compound; symmetry; system; functional; r²SCAN adsorption energy E_ads of molecularly adsorbed H2 [eV]
ZnBe2S3; Fdd2; (010) facet; r²SCAN; -0.08
BiSc3S6; P21/m; (20-1) facet; r²SCAN; -0.13
Y4InTe3; Pm-3m; (100) facet; r²SCAN; -0.24
Y2BiO2; I4/mmm; (001) facet; r²SCAN; -0.23
Hf2CN; R-3m; (10-14) facet; r²SCAN; -0.14
Th2Si3; P6/mmm; (10-10) facet; r²SCAN; -0.15
Li5Ni7O12; C2; (101) facet; r²SCAN; -0.11
CaNbO4; P-1; (110) surface; r²SCAN; -0.10
Cd3ZnS4; I-42m; (102) surface; r²SCAN; -0.07
ScNbO2; P21/m; (100) facet; r²SCAN; -0.10
Na2Gd2Sb2Se9; C2/m; (20-1) facet; r²SCAN; -0.14
Sc3InS; Pnma; (101) facet; r²SCAN; -0.22
La2SnAs; Cmcm; (010) facet; r²SCAN; -0.13
lutetium tungstate; Pbcn; (100) facet; r²SCAN; -0.17
alpha-ThSi2-type lanthanum digermanide; -; (105) facet; r²SCAN; -0.14
Ti3Al7; C2/m; (510) facet; r²SCAN; -0.56